Computed values

At the MS2 level, a sheet of boron nitride (+0.75% biaxial strain in its plane) shows a conduction band minimum below the vacuum level of 0.98 eV.

At the LDA level, a sheet of SnPtHf2S8 shows a conduction band minimum below the vacuum level of 5.57 eV.

At the PBEsol level, a sheet of BiSbSeTe2 (+1% biaxial strain in its plane) (remark: doubtful) shows a conduction band minimum below the vacuum level of 4.61 eV.

According to rSCAN, a sheet of Sn3ZrS8 has a conduction band minimum below the vacuum level of 5.92 eV.

According to LDA, a sheet of In2S3 (on the lattice of Sb2S3) has a conduction band minimum below the vacuum level of 4.56 eV.

According to r2SCAN, a sheet of Bi3SbTe6 (-1.2% biaxial strain in its plane) has a conduction band minimum below the vacuum level of 3.99 eV.

According to PBE, a sheet of germanium(II) selenide (+0.5% biaxial strain in its plane) (remark: doubtful) has a conduction band minimum below the vacuum level of 3.30 eV.

According to HSE06, a sheet of ScSb3Se2Te4 (remark: doubtful) has a conduction band minimum below the vacuum level of 3.92 eV.

At the PBE0@PBE level, a sheet of indium(II) telluride (+1% biaxial strain in its plane) shows a conduction band minimum below the vacuum level of 3.68 eV.

At the rev-vdW-DF2 level, a sheet of ordered W0.5Mo0.5S2 (-1.5% biaxial strain in its plane) shows a conduction band minimum below the vacuum level of 4.17 eV.

At the PBEsol level, a sheet of ordered InTe0.5Se0.5 (+2% uniaxial strain in its plane, at right angles to a shortest lattice vector, other dimensions held) (remark: doubtful) shows a conduction band minimum below the vacuum level of 4.28 eV.

According to PW91, a sheet of ZnMgPI (+3% uniaxial strain in its plane, at right angles to a shortest lattice vector, other dimensions held) (remark: doubtful) has a conduction band minimum below the vacuum level of 2.22 eV.